Calculated properties

Within r2SCAN shifted to the HSE06 gap, BaF4 (space group P21/m, No. 11) is found to have a 589 nm refractive index for polarization 34° off the c-axis of 1.51, a refractive index at 589 nm for light polarized at 3° to b of 1.51 and a refractive index for 589 nm light polarised at an angle of 36° to the a-axis of 3.77. Within r2SCAN+U+rVV10 shifted to the HSE06 gap, Na2SrMnBr8 (space group P2/m) is found to have an index of refraction for b-polarized light (589 nm) of 1.40, a refractive index for 589 nm light polarised at an angle of 40° to the a-axis of 1.61 and a 589 nm refractive index for polarization 22° off the c-axis of 2.08. Within r2SCAN with spin–orbit coupling, La2Be2O5 (lanthanum beryllate) (space group C2/c, No. 15) is found to have a valence-band spin splitting Δv of 0.00 meV, a VB spin-splitting coefficient α of 0.00 eV Å, a spin splitting of the conduction band of 0.00 meV and a SOC-induced spin-splitting parameter α (conduction band) of 0.00 eV Å. PtNb6Ta (space group Amm2, No. 38) was studied in r²SCAN, where its mean Bader charge on tantalum atoms equals 0.31 e, its mean Bader charge on niobium atoms equals 0.27 e and its mean Bader charge on platinum atoms equals -1.93 e.